Crystal	Space group	System	Method	Remark	Result
Hf<sub>3</sub>Ge<sub>2</sub>	P4/mbm	sheared by +6.75% between the [001] and [110] axes	DFT-r2SCAN	-	mean distance to the closest neighbouring atom 2.690 Å; shortest Ge nearest-neighbour distance 2.637 Å; largest Ge–ligand distance in the first coordination shell 2.937 Å
Bi<sub>2</sub>Pb<sub>2</sub>Se<sub>5</sub>	P-3m1	same cell size and shape as Pb<sub>2</sub>Bi<sub>2</sub>S<sub>5</sub>	r²SCAN+rVV10	-	mean distance to the closest neighbouring atom 2.869 Å; mean first-shell distance at the Se site 2.926 Å
CoPt<sub>2</sub>W	Cmcm	same cell size and shape as WRh<sub>2</sub>Co	DFT-PBEsol	-	mean distance to the closest neighbouring atom 2.570 Å; avg. NN distance at the Pt site (12 neighbors) 2.650 Å
Zr<sub>3</sub>NbSe<sub>6</sub>Te<sub>2</sub>	P3m1	same cell size and shape as NbMo<sub>3</sub>Se<sub>6</sub>Te<sub>2</sub>	r²SCAN+D3(BJ)	-	mean distance to the closest neighbouring atom 2.653 Å; avg. NN distance at the Zr site (6 neighbors) 2.717 Å
hcp Cu	P6<sub>3</sub>/mmc	+4.5% (0001) biaxial strain, out-of-plane dimension fixed	DFT-r2SCAN	-	mean distance to the closest neighbouring atom 2.571 Å; shortest Cu nearest-neighbour distance 2.571 Å; largest Cu–ligand distance in the first coordination shell 2.648 Å
Lu2CCl2	P-3m1	on the lattice of Sc2CCl2	rVV10	-	mean distance to the closest neighbouring atom 2.499 Å; avg. NN distance at the Lu site (6 neighbors) 2.527 Å
Sn2TiS3Te3	P3m1	on the lattice of Sn2ZrS3Te3	r²SCAN+rVV10	-	mean distance to the closest neighbouring atom 2.711 Å; avg. NN distance at the Ti site (3 neighbors) 2.469 Å
Ag<sub>6</sub>Au<sub>2</sub>Mn	P-1	+2% strain along [100], no Poisson relaxation	DFT-PBEsol	-	mean distance to the closest neighbouring atom 2.831 Å; shortest Au nearest-neighbour distance 2.813 Å; largest Au–ligand distance in the first coordination shell 2.942 Å
Cu<sub>2</sub>Ge<sub>2</sub>PBi<sub>3</sub>	C2	same cell size and shape as Cu<sub>2</sub>Sn<sub>2</sub>PBi<sub>3</sub>	DFT-r2SCAN	-	mean distance to the closest neighbouring atom 2.494 Å; mean first-shell distance at the Ge site 2.401 Å
MgAsP	C222	sheared by +2.25% between the [001] and [010] axes	DFT-HSE06	-	mean distance to the closest neighbouring atom 2.378 Å; shortest P nearest-neighbour distance 2.202 Å; largest P–ligand distance in the first coordination shell 2.616 Å
CdTeSe<sub>2</sub>	C2/m	-	rev-vdW-DF2	doubtful	mean distance to the closest neighbouring atom 2.710 Å; a 7.472 Å; avg. NN distance at the Cd site (2 neighbors) 2.668 Å
Cs3RbRhO4	Cm	+1.8% shear strain between [010] and [100]	DFT-r2SCAN	-	mean distance to the closest neighbouring atom 2.361 Å; shortest Rh nearest-neighbour distance 1.916 Å; largest Rh–ligand distance in the first coordination shell 1.921 Å